First-principles data

Si dangling bond (backed by one Ge, one O and one Si) with Al in place of the Si near the interface of HfO2/SiO2 on Si0.75Ge0.25(001) strained to Si, 0.6 Å into Si0.75Ge0.25 from interface 1 (top (001) face of Si0.75Ge0.25, in contact with SiO2)
functional: HISS
remark: one site in one model; shallow levels aren't counted
stable charge across the gap of Si0.75Ge0.25: 0.00 e

a Si vacancy near the interface of SiO2 on Si0.75Ge0.25(001) strained to Si, 2.0 Å into the Si0.75Ge0.25 from interface 2, at a site bonded to 4 Si
functional: DFT (r2SCAN)
remark: one site in one model; shallow levels aren't counted; the defect moves or rebonds away from this site; includes a wider rearrangement of the stack
stable charge across the gap of Si0.75Ge0.25: 0.00 e